Computed values

formula	symmetry	method	result
MgSi	Cmcm	r2SCAN	mean Bader basin volume V_Bader of Mg 6.8 Å³; mean Bader basin volume V_Bader of Si 30.5 Å³
CaYbGe2N4	No. 82	r2SCAN	mean Bader basin volume V_Bader of Ca 12.2 Å³; mean Bader basin volume V_Bader of Yb 15.2 Å³; mean Bader basin volume V_Bader of Ge 9.0 Å³; mean Bader basin volume V_Bader of N 14.9 Å³
nickel dinitrate	No. 148	r2SCAN+U	mean Bader basin volume V_Bader of Ni 9.2 Å³; mean Bader basin volume V_Bader of N 5.7 Å³; mean Bader basin volume V_Bader of O 12.8 Å³
vacancy-ordered double perovskite rubidium hexabromopalladate(IV)	-	r2SCAN+rVV10	mean Bader basin volume V_Bader of Rb 27.3 Å³; mean Bader basin volume V_Bader of Pd 14.1 Å³; mean Bader basin volume V_Bader of Br 34.2 Å³
ε-InSe	P-6m2	r2SCAN+rVV10	mean Bader basin volume V_Bader of In 24.6 Å³; mean Bader basin volume V_Bader of Se 34.3 Å³
Ba5SrPt3	No. 10	r2SCAN	mean Bader basin volume V_Bader of Ba 39.7 Å³; mean Bader basin volume V_Bader of Sr 36.3 Å³; mean Bader basin volume V_Bader of Pt 49.5 Å³
YSc3P4	No. 65	r2SCAN	mean Bader basin volume V_Bader of Y 14.3 Å³; mean Bader basin volume V_Bader of Sc 10.8 Å³; mean Bader basin volume V_Bader of P 28.1 Å³
FrCuUSe3	No. 63	r2SCAN+rVV10	mean Bader basin volume V_Bader of Fr 41.0 Å³; mean Bader basin volume V_Bader of Cu 14.7 Å³; mean Bader basin volume V_Bader of U 20.4 Å³; mean Bader basin volume V_Bader of Se 34.0 Å³